First-principles data

* AgY3SiS7 (space group P6_3): r2SCAN conduction-band effective mass 1.00 m₀
* ZnCuPtTa (space group F-43m): r2SCAN ⟨q_Bader⟩(Ta) 1.47 e, ⟨q_Bader⟩(Pt) -1.56 e, ⟨q_Bader⟩(Cu) -0.23 e, ⟨q_Bader⟩(Zn) 0.31 e
* Cu2PbTl3F9 (space group C2/m): r2SCAN hole mass 17° off [10−1] 5.3 m₀, hole effective mass along b 7.0 m₀, hole mass 19° off [101] 16 m₀
* Ir2NiBa (space group R-3m): r2SCAN real permittivity ε′ at 633 nm -2.8, imaginary permittivity ε″ at 633 nm 16